First-principles data

Crystal & System & Functional & Remark & Shortest Cl–Al bond length between adsorbate and surface [Å] & Longest titanium-carbon bond length in the adsorbate [Å] & C–C bond distance in the adsorbate [Å] & Longest titanium-chlorine bond length in the adsorbate [Å] \\
\hline
TiCpCl3 adsorbed on Al-terminated γ-TiAl(110) precovered with 7.3 Cl per nm² & periodic surface cell of 1.37 square nanometres & rev-vdW-DF2 & the surface itself rearranges; the layer rearranges into a lower form than its reference; the search may have missed a lower arrangement of the layer; may include a further rebuilding of the surface; the layer is metastable & 2.44 & 2.36 & 1.42 & 2.34 \\